{"compound": "InAl3P4", "space_group": "P-43m", "system": "Cu on In's site, an ordered alloy", "method": "r2SCAN", "QTAIM charge of the Cu atom with the defect in the -1 charge state [e]": 0.37, "QTAIM charge of the Cu atom with the defect in the -2 charge state [e]": 0.27}
{"compound": "tetragonal indium aluminum phosphide (InAlP2)", "space_group": "P-4m2", "system": "copper interstitial", "method": "r2SCAN", "QTAIM charge of the Cu atom with the defect in the +1 charge state [e]": 0.29}